Computed values

When the reaction Ru(chd)(CO)2* + H2 → RuH(CO)2(chd·H)* on amorphous SiO2 with 4.1 OH per nm², carrying the product of Ru(chd)(CO)3 → Ru(chd)(CO)2* + CO (1.45 nm² cell, gas at 10 Pa) is calculated with transition-state theory on HSE06-D3(BJ)//r²SCAN+rVV10 (remark: not checked against measurements; one patch of a glass that a learned potential made; the precursor's own reaction is doubtful; the product can fall back, so it assumes a further step that takes 1 s; the slab has a lower form; with estimated vibrations), the log10 of the site-normalized net reaction rate in s⁻¹ at 150 °C, with competing channels neglected is -13.9, the log10 of the site-normalized net reaction rate in s⁻¹ at 250 °C, with competing channels neglected is -11.0, the log10 of the site-normalized net reaction rate in s⁻¹ at 350 °C, with competing channels neglected is -10.7 and the log10 of the site-normalized net reaction rate in s⁻¹ at 450 °C, with competing channels neglected is -10.9.